Simulation summary

With r2SCAN, we obtain for Br bound to the Ti vacancy in TiAlN₂ [I4₁/amd, No. 141] (Br coordinated by 6 N + 3 Ti + 1 Al, one Al relocated to an Ti site) a Br Bader charge of -0.36 e and a volume of the Br atom's Bader basin of 15.2 Å³.

With r2SCAN on r2SCAN+rVV10 geometries, we obtain for a Br atom (bonded to O of the surface) of reacted Br2 (split into Br (on Hf) and Br (on O)) on clean monoclinic HfO₂(-111) slab (coverage 0.76 × 10¹⁴ cm⁻²) (remark: other products may be lower) a ground-state q_Bader(Br) of 0.29 e.